Calculated properties

Y₆InS₄ (Cmcm, No. 63) | r²SCAN | interband ε2 (0.5 eV) 65 | interband ε2 (0.75 eV) 39 | interband ε2 (1 eV) 28 | interband ε2 (1.25 eV) 23 | interband ε2 (1.5 eV) 16 | interband ε2 (2 eV) 10
Sc3Pt2Au (P4/mmm) | r²SCAN | interband ε2 (0.5 eV) 42 | interband ε2 (0.75 eV) 23 | interband ε2 (1 eV) 13 | interband ε2 (1.25 eV) 8.7 | interband ε2 (1.5 eV) 6.3 | interband ε2 (2 eV) 5.2
Pd₆Bi (R3̄m, No. 166) | r²SCAN | interband ε2 (0.5 eV) 133 | interband ε2 (0.75 eV) 69 | interband ε2 (1 eV) 40 | interband ε2 (1.25 eV) 31 | interband ε2 (1.5 eV) 24 | interband ε2 (2 eV) 16
NiIrCuSn (F-43m) | r²SCAN | interband ε2 (3 eV) 9.6 | interband ε2 (5 eV) 6.8
1T-LiTiS2 (P-3m1) | r²SCAN | interband ε2 (3 eV) 6.1 | interband ε2 (5 eV) 9.4
orthorhombic PdSe₂ (Pbca, No. 61) | r2SCAN+rVV10 | interband ε2 (0.5 eV) 0.01 | interband ε2 (0.75 eV) 0.82 | interband ε2 (1 eV) 3.2 | interband ε2 (1.25 eV) 6.5 | interband ε2 (1.5 eV) 12 | interband ε2 (2 eV) 17
Cu2ZnMnS4 (I-42m) | r²SCAN | interband ε2 (0.5 eV) 57 | interband ε2 (0.75 eV) 14 | interband ε2 (1 eV) 4.7 | interband ε2 (1.25 eV) 2.2 | interband ε2 (1.5 eV) 1.1 | interband ε2 (2 eV) 0.53
La₂Cu₅Au₅ (Pmmm, No. 47) | r²SCAN | interband ε2 (3 eV) 10 | interband ε2 (5 eV) 6.9
Y2InB2 (Cmmm) | r²SCAN | interband ε2 (0.5 eV) 39 | interband ε2 (0.75 eV) 29 | interband ε2 (1 eV) 24 | interband ε2 (1.25 eV) 19 | interband ε2 (1.5 eV) 18 | interband ε2 (2 eV) 17
LaCuSi (P63/mmc) | r²SCAN | interband ε2 (3 eV) 12 | interband ε2 (5 eV) 9.3
MgPt7Sb2 (I4/mmm) | r²SCAN | interband ε2 (3 eV) 12 | interband ε2 (5 eV) 6.6
Ba₂ZnIn₂ (C2/m, No. 12) | r²SCAN | interband ε2 (0.5 eV) 50 | interband ε2 (0.75 eV) 32 | interband ε2 (1 eV) 22 | interband ε2 (1.25 eV) 18 | interband ε2 (1.5 eV) 19 | interband ε2 (2 eV) 16